First-principles data

| formula | space group | case | method | remark | DOS near E_F (about ±0.2 eV) [states/eV per atom] |
|---|---|---|---|---|---|
| V3CuN | Pm-3m | in the Co3CuN lattice | PBEsol+SOC | - | 0.881 |
| Rb2NaCaF6 | Fm-3m | at a pressure of 3 GPa | optB88-vdW | doubtful: a missing or small moment may come from starting with too little spin, or none | 1.954 |